fluorinated monoclinic ZrO2(-111) surface at a F coverage of 18.0 nm⁻², reaction ZrH3* + F* + H2(g) → ZrH4* + HF(g) at a top Zr atom (originally bonded to already come out onto the surface, 6.4 Å from its site, and has 6 F), in a rebuilt form of the surface, 1.33 nm² cell | r2SCAN+rVV10 (remark: not checked against measurements; includes a rearrangement of the surface; the surface has many rebuilt forms, and lower ones may exist; the surface is metastable, as it has a lower form) | reaction energy of the ligand uptake step 2.13 eV
one Al adatom on free-standing monolayer 1H-MoS2 with a 21.8° pentagon-heptagon tilt boundary containing Mo-Mo bonds | HSE06+rVV10 on r2SCAN+rVV10 geometries (remark: not checked against measurements; the top is a crossing of two electronic states; assumes that the spin changes freely; leaving the opening costs more) | out-of-plane migration barrier through the layer, starting at the deepest site 0.58 eV
bare p(2×2)-reconstructed Si(100) surface (buckled dimers), etch step CH2F2(g) → CH2F (on 1 Si) + F (on 1 Si) (CH2F2 breaking its C-F bond), 1.18 nm² cell | transition-state theory on RPBE//r2SCAN+rVV10 (remark: not checked against measurements) | base-10 logarithm of the reaction rate in s⁻¹ per unoccupied site, starting from the gaseous reactant at 1 Torr and 25 °C -7.7 | base-10 logarithm of the reaction rate in s⁻¹ per unoccupied site, starting from the gaseous reactant at 1 Torr and 250 °C -3.5 | base-10 logarithm of the reaction rate in s⁻¹ per unoccupied site, starting from the gaseous reactant at 1 Torr and 600 °C -1.0
amorphous Si3N4 bearing 4.3 NH2 groups and 4.3 NH groups per square nanometer, Ta atom (bonded to 5 Cl, and to N of the surface) of intact adsorbed TaCl5, coverage 0.86 per nm² | r2SCAN on r2SCAN+rVV10 geometries (remark: one small patch, and a learned potential made the glass; the surface is metastable, as it has a lower form; a bond of the surface opens) | atoms-in-molecules (AIM) charge on Ta in the ground state 2.58 e
Ti(CH3)2Cp2 adsorbed on Si-terminated C54-TiSi2(111) | detailed balance with unit sticking on optB88-vdW//rev-vdW-DF2 (remark: the same calculation in rev-vdW-DF2 missed its lab check on binding energies) | log10 of the thermal desorption rate constant k_des in s⁻¹ at 200 °C 9.3 | log10 of the thermal desorption rate constant k_des in s⁻¹ at 300 °C 10.7 | log10 of the thermal desorption rate constant k_des in s⁻¹ at 400 °C 11.6
niobium in Im-3m, substrate-free layer, 1.15 nm thick, parallel to the (111) plane, 12 atomic layers, 300 K, current along [10-1] | PBEsol on rescaled r2SCAN geometries (remark: not checked against measurements; functionals differ widely on its moments) | conductance per unit width in the ballistic limit 7.86 G₀/nm | conductance per unit cross-section in the ballistic limit 0.535 ×10¹⁵ S/m² | ballistic conductance per unit area normalised by its bulk value 0.280 | ratio of electrical conductivity to that of the bulk for a common constant relaxation time 0.109
surface-bound AlH(CH3)2 on aluminum-terminated Al3Ta(110) | detailed balance with unit sticking on RPBE//rev-vdW-DF2 (remark: the same calculation in rev-vdW-DF2 missed its lab check on binding energies) | log10 of the thermal desorption rate constant k_des in s⁻¹ at 200 °C 8.3 | log10 of the thermal desorption rate constant k_des in s⁻¹ at 300 °C 10.0 | log10 of the thermal desorption rate constant k_des in s⁻¹ at 400 °C 11.2
bare Ru(0001), RuO4 adsorbed on a full inhibitor layer of pivalic acid (bound by tBuCOOH → C5H9O2* + ½ H2; 3.8 per nm²), less one molecule per cell,, 1.57 nm² cell | transition-state theory on rev-vdW-DF2//r2SCAN+rVV10 (remark: not checked against measurements; the inhibitors move aside, over an unknown barrier; with estimated vibrations) | Arrhenius activation energy of molecular desorption at 250 °C 4.01 eV | log10 of the first-order rate constant for molecular desorption in s⁻¹ at 150 °C -30.0 | log10 of the first-order rate constant for molecular desorption in s⁻¹ at 250 °C -20.9 | log10 of the first-order rate constant for molecular desorption in s⁻¹ at 350 °C -14.7